Simulation summary

ZnAuTi4C2 [P-6m2] by HSE06 => ΔE_f -0.70 eV/atom
AlZrC [P4/nmm] by LAK (remark: doubtful: it includes the strain energy of another functional's geometry) => ΔE_f -0.60 eV/atom
Mg2Cd2SeS3 [P1] by PBEsol => ΔE_f -0.93 eV/atom
CaRbH2F [P4/mmm] by PET-MAD-S 1.6+D3(BJ) (machine-learned potential) => ΔE_f -1.60 eV/atom
Sn4S5 [I4/m] by PBEsol+D3(BJ) => ΔE_f -0.55 eV/atom
GaIn5P5As [Pmm2] by PBEsol+D3(BJ) (remark: doubtful: it includes the strain energy of another functional's geometry) => ΔE_f -0.15 eV/atom
MoCuPt [I4mm] by HSE06 (remark: doubtful: it includes the strain energy of another functional's geometry) => ΔE_f -0.07 eV/atom
GaPtBa [P-6m2] by HSE06 (remark: doubtful: it includes the strain energy of another functional's geometry) => ΔE_f -0.81 eV/atom